PBEsol ΔSCF on r2SCAN+rVV10 geometries run on SiO2(101) (α-cristobalite, single SiOH: 4.9 nm⁻²), C atom (in C8H23HfN4; bonded to 3 H and N; C-N 1.45 Å; one of 2 alike) of the adsorbed product of the step O-Hf(NEtMe)3* + Me2NNH2 → O-Hf(NEtMe)2(NHNMe2)* + HNEtMe (earlier: Hf(NEtMe)4 binds at O-H and loses NEtMe as HNEtMe), adsorbed at a surface density of 0.61 × 10¹⁴ per cm² (remark: its lab check passed, but had no case like this; the product may have lower forms) finished: C 1s XPS peak position on a binding-energy scale zeroed at the adsorbate-free surface's vacuum level and calibrated with one measured line = 290.61 eV